r2SCAN gives tetragonal Sr₂SH₂ (space group I4/mmm) a theoretical Eg of 3.06 eV.

r2SCAN gives In3Ga2Sb3Te3 (space group Pmm2) a hole effective mass (harmonic mean over directions) of 0.331 m0, a maximum phonon frequency at Γ (simulation cell) of 213.4 cm^-1 and a mixing enthalpy with respect to Pmm2 Ga₅Sb₃Te₃ and Pmm2 In₅Sb₃Te₃ of 3.770 meV atom⁻¹.

LDA gives Ga2AlBP4 (space group P3m1) an average volume per atom of 17.6 A^3/atom.

WC gives orthorhombic ordered ZnS₀.₅Se₀.₂₅Te₀.₂₅ (space group Amm2) an average volume per atom of 22.0 A^3/atom.

WC predicts that tetragonal ordered In₀.₅Al₀.₅S (space group I4/mcm) has a theoretical Eg of 0.00 eV.

GW (G0W0@HSE06) predicts that BeO (space group Pm-3n) has a theoretical Eg of 8.34 eV. Measurements on BeO (wurtzite, P63mc) find a band gap of 10.59 eV.

optB88-vdW gives monoclinic PbSnSSe (space group P2/m) a formation energy per atom of -0.60 eV atom⁻¹.

r2SCAN gives BaCdAgGe2 (space group I-4m2) a room-temperature resistivity of 20.8 μΩ cm.

r²SCAN+SOC gives monoclinic YScAg₄ (space group C2/m) an average volume per atom of 19.9 A^3/atom.

PBEsol predicts that tetragonal MnIr₈ (space group I4/mmm) has an average volume per atom of 13.8 A^3/atom.

HSE06 gives orthorhombic BaZrAu₂Ga₂ (space group Amm2) a theoretical Eg of 0.00 eV.

PBEsol predicts that CoGe2 (space group Cmce) (-1.5% biaxial strain in the (001) plane) has an average volume per atom of 13.7 A^3/atom.